Crystal; System; Functional; Remark; Desorption energy (E_des) of the etch product [eV]
(010) surface of fluorinated β-Ga2O3, 11.6 F atoms/nm²; reaction Ga(acnac)2* + F* → Ga vacancy + GaF(acnac)2(g) (acnac = 4-iminopent-2-en-2-olate) at a top Ga atom (originally bonded to 3 F and 2 O), 1.37 nm² slab cell; HSE06-D3(BJ)//r²SCAN+rVV10; "not checked against measurements; a state may be metastable; the surface is metastable, as it has a lower form"; 4.96
unmodified (10-10) surface of B4-type (wurtzite) ZnO; reaction ZnCl2(THF)* + 2 H* (on O) → Zn vacancy holding 2 H + ZnCl2(THF)(g) at a top Zn atom (originally bonded to 3 O), 1.34 nm² slab cell; r²SCAN+rVV10; "not checked against measurements; a state may be metastable"; 3.28
defective α-AlF3(01-12) surface with one AlF3 added as an ad-unit; reaction Al* + 3 F* → AlF3(g) at the added Al atom (originally bonded to 5 F), 1.92 nm² slab cell; HSE06-D3(BJ)//r²SCAN+rVV10; not checked against measurements; 3.19
β-ZrF4(100) + 1 ZrF4 unit; reaction ZrCl3* + F* → ZrFCl3(g) at the added Zr atom (originally bonded to 6 F), 1.54 nm² slab cell; ωB97M-V//r²SCAN+rVV10; not checked against measurements; 1.82
β-ZrF4(-111); reaction Zr(hfac)* + 3 F* → Zr vacancy + ZrF3(hfac)(g) at a top Zr atom (originally bonded to 6 F), 1.80 nm² cell; r²SCAN+rVV10; not checked against measurements; 2.81
fluorinated α-Al2O3(0001), with 15.3 F per nm²; reaction Al(OCH3)2* + F* → Al vacancy + AlF(OCH3)2(g) at a top Al atom (originally bonded to 3 O and 3 F), 1.37 nm² cell; ωB97M-V//r²SCAN+rVV10; "not checked against measurements; a state may be metastable"; 5.34
(0001) LaF3; reaction LaI3* → La vacancy + LaI3(g) at a top La atom (originally bonded to 9 F), 1.33 nm² slab cell; rev-vdW-DF2//r²SCAN+rVV10; not checked against measurements; 5.92